Simulation summary

With transition-state theory on HSE06-D3(BJ)//r²SCAN+rVV10, we obtain for the reaction O-Fe(C5H5)* + NH3 → O-Fe(NH2)* + CpH (co-reactant's ligand exchange; following O-H* + FeCp2 → O-Fe(C5H5)* + CpH; the grafted Fe is bonded to one O and one OH of the surface) on α-cristobalite SiO<sub>2</sub>(101) with 4.9 single Si-OH groups per nm² (1.63 nm² surface cell) (remark: r2SCAN+rVV10 missed its lab check on barriers; a lower path may exist; the products lie above the transition state) a log10 of the rate in s⁻¹ per unoccupied site for gas-phase reactant at 1 Torr crossing the barrier at 200 °C of -3.6, a log10 of the rate in s⁻¹ per unoccupied site for gas-phase reactant at 1 Torr crossing the barrier at 300 °C of -2.6, a log10 of the rate in s⁻¹ per unoccupied site for gas-phase reactant at 1 Torr crossing the barrier at 400 °C of -1.9, a log10 of the surface reaction rate constant in s⁻¹, starting from the adsorbed state, at 100 °C of -6.7, a log10 of the surface reaction rate constant in s⁻¹, starting from the adsorbed state, at 200 °C of -2.7 and a log10 of the surface reaction rate constant in s⁻¹, starting from the adsorbed state, at 300 °C of -0.1.
With transition-state theory on RPBE//r²SCAN+rVV10, we obtain for the reaction Ga-N-H* + AlMe3 → Ga-N-AlMe2* + CH4 (next cycle's ligand exchange; following N-H* + GaMe3 → N-GaMe2* + CH4 and then N-GaMe2* + NH3 → N-GaMe(NH2)* + CH4 and then N-GaMe(NH2)* + NH3 → N-Ga(NH2)2* + CH4; the grafted Ga is bonded to one N and one NH2 of the surface) on β-Si<sub>3</sub>N<sub>4</sub>(0001) (NH<sub>2</sub>: 6.0/nm², NH: 6.0/nm²) (1.50 nm² supercell) (remark: r2SCAN+rVV10 missed its lab check on barriers) a log10 of the gas-surface reaction rate per available site (s⁻¹) at a reactant partial pressure of 1 Torr and 400 °C of -3.8, a base-10 logarithm of the forward reaction rate constant (s⁻¹) from the adsorbed complex at 100 °C of -3.9, a base-10 logarithm of the forward reaction rate constant (s⁻¹) from the adsorbed complex at 200 °C of -0.1, a base-10 logarithm of the forward reaction rate constant (s⁻¹) from the adsorbed complex at 300 °C of 2.3 and a base-10 logarithm of the forward reaction rate constant (s⁻¹) from the adsorbed complex at 400 °C of 4.0.